DFT results

1. spinel CuGa2O4 (Fd-3m): GGA-PBEsol density of states within about 0.4 eV of the Fermi energy 0.467 states/eV per atom, spin polarisation in the vicinity of the Fermi level -74.42 %, maximum local spin moment 0.612 Bohr magnetons